With r²SCAN+rVV10, we obtain for BaHfSb2 (#166) a mean ε2 over 800–2500 nm (interband only, no Drude term) of 15.
With r2SCAN, we obtain for TiZn6 (#166) a mean ε2 over 800–2500 nm (interband only, no Drude term) of 27.
With r2SCAN, we obtain for Ca2PdPt4Sn3 (#115) a mean ε2 over 800–2500 nm (interband only, no Drude term) of 38.
With r2SCAN, we obtain for RhPd3B2 (C2/m) a mean ε2 over 800–2500 nm (interband only, no Drude term) of 30.
Calculations on ScGe (#62) with r2SCAN yield a mean ε2 over 800–2500 nm (interband only, no Drude term) of 22.
With r2SCAN, we obtain for YPd9Bi2 (#123) a mean ε2 over 800–2500 nm (interband only, no Drude term) of 41.
Calculations on NiIr2Pt (#119) with r2SCAN yield a mean ε2 over 800–2500 nm (interband only, no Drude term) of 86.
Calculations on LuNbB4 (#191) with r2SCAN yield a mean ε2 over 800–2500 nm (interband only, no Drude term) of 27.
Calculations on Pd2PtAg (R-3m) with r2SCAN yield a mean ε2 over 800–2500 nm (interband only, no Drude term) of 41.
Calculations on La2RhAg (#160) with r2SCAN yield a mean ε2 over 800–2500 nm (interband only, no Drude term) of 32.
Calculations on La6InGa (#123) with r2SCAN yield a mean ε2 over 800–2500 nm (interband only, no Drude term) of 44.
With r2SCAN, we obtain for BaCuGe2 (#166) a mean ε2 over 800–2500 nm (interband only, no Drude term) of 21.
Calculations on CaPdGa2Al4 (#123) with r2SCAN yield a mean ε2 over 800–2500 nm (interband only, no Drude term) of 23.
Calculations on Nb2PdSe4S2 (#12) with r²SCAN+rVV10 yield a mean ε2 over 800–2500 nm (interband only, no Drude term) of 8.7.
With r²SCAN+rVV10, we obtain for NbSe5 (Cmcm) a mean ε2 over 800–2500 nm (interband only, no Drude term) of 20.
With r²SCAN+rVV10, we obtain for Tl2Sn3Se6 (#12) a mean ε2 over 800–2500 nm (interband only, no Drude term) of 5.7.
With r2SCAN, we obtain for Chevrel-phase NdMo6S8 a mean ε2 over 800–2500 nm (interband only, no Drude term) of 3.1.
With r2SCAN, we obtain for Ti2Cu3 (#129) a mean ε2 over 800–2500 nm (interband only, no Drude term) of 28.
With r2SCAN, we obtain for Zr3Ni2IrAl3 (#189) a mean ε2 over 800–2500 nm (interband only, no Drude term) of 31.
With r2SCAN, we obtain for CaScPd2Ga2 (#164) a mean ε2 over 800–2500 nm (interband only, no Drude term) of 24.
Calculations on V2WRu3 (#123) with r2SCAN yield a mean ε2 over 800–2500 nm (interband only, no Drude term) of 51.
Calculations on CaScHfPt2 (#119) with r2SCAN yield a mean ε2 over 800–2500 nm (interband only, no Drude term) of 26.
Calculations on Hf3AuN (Cmcm) with r2SCAN yield a mean ε2 over 800–2500 nm (interband only, no Drude term) of 25.
Calculations on NbGaSb (#129) with r2SCAN yield a mean ε2 over 800–2500 nm (interband only, no Drude term) of 21.